r2SCAN gives 6H-perovskite Ba3CaSb2O9(010) (top layer Ba2O2 (out of Ba2Sb2O2), then 2 O, 2 Sb (out of Ba2Sb2O2) and 4 O) a filled surface states above valence top of 0.58 eV, an empty surface states below conduction bottom of 0.48 eV and a tensile surface stress averaged over directions of 0.9 N/m.
r2SCAN predicts that the (100) facet of keatite (silica) [P43212] (top layer O, then Si and O) has a filled surface states above valence top of 2.34 eV, an empty surface states below conduction bottom of 1.51 eV and a tensile surface stress averaged over directions of 6.6 N/m.
r2SCAN+U predicts that the (310) facet of β-lithium hexafluorotitanate(III) (top layer Li, then Li2F3, 3 F, Li and LiF2) has a filled surface states above valence top of 0.33 eV and a tensile surface stress averaged over directions of -0.2 N/m.
r2SCAN gives RbVO2(SeO4)·3H2O(100) [P21] (top layer H, then O and O) a filled surface states above valence top of 0.15 eV and a tensile surface stress averaged over directions of -0.1 N/m.
r2SCAN gives CaSn2O5(110) [P-1] (top layer O, then 2 O) a filled surface states above valence top of 0.69 eV and a tensile surface stress averaged over directions of 3.9 N/m.
r2SCAN+rVV10 predicts that CuSb6O8(SO4)2(01-1) [P-1] (top layer O, then OS) has a filled surface states above valence top of 0.10 eV and a tensile surface stress averaged over directions of 0.9 N/m.
r2SCAN+rVV10 gives arsenic dioxide(101) [Pnma] (top layer As, then 2 O) a filled surface states above valence top of 0.91 eV, an empty surface states below conduction bottom of 0.73 eV and a tensile surface stress averaged over directions of -0.8 N/m.
r2SCAN+rVV10 gives Ba3BAsS7(010) [Pnma] (top layer a half-occupied layer of S, then a half-occupied layer of S and Ba3BAsS3) a filled surface states above valence top of 0.46 eV and a tensile surface stress averaged over directions of 0.1 N/m.
r2SCAN gives the (001) surface of Li3TaO4 [P2/c] (ending in Li3TaO4 over Li3TaO4) a filled surface states above valence top of 0.44 eV and a tensile surface stress averaged over directions of 2.0 N/m.
r2SCAN predicts that CaMgSnO4(110) [Imma] (top layer a half-occupied layer of Ca, then 2 O) has a filled surface states above valence top of 0.31 eV and a tensile surface stress averaged over directions of 0.9 N/m.
r2SCAN+U gives the (10-1) surface of Cu2CoB2O6 [P21/c] (ending in O over 2 Cu and 2 O) a filled surface states above valence top of 0.42 eV, an empty surface states below conduction bottom of 0.19 eV and a tensile surface stress averaged over directions of 0.6 N/m.
r2SCAN predicts that KHoP4O12(110) [C2/c] (top layer O, then Ho) (remark: 4f levels left out) has a filled surface states above valence top of 0.44 eV, an empty surface states below conduction bottom of 0.29 eV and a tensile surface stress averaged over directions of -0.4 N/m.
r2SCAN gives Ta3O6N(010) [Cm] (top layer Ta3O6N, then Ta3O6N) a filled surface states above valence top of 0.67 eV and a tensile surface stress averaged over directions of 2.7 N/m.
r2SCAN predicts that the (301) facet of kyawthuite (bismuth antimonate) (top layer BiSbO4, then BiSbO4) has a filled surface states above valence top of 0.47 eV and a tensile surface stress averaged over directions of -0.3 N/m.
r2SCAN gives Cu2MoO5(10-1) [C2/m] (top layer O, then O) a filled surface states above valence top of 0.14 eV and a tensile surface stress averaged over directions of 0.0 N/m.
r2SCAN gives Zn2Ge3O8(110) [P4332] (top layer a half-occupied layer of Ge2O4, then 2 O) a filled surface states above valence top of 1.05 eV and a tensile surface stress averaged over directions of -0.6 N/m.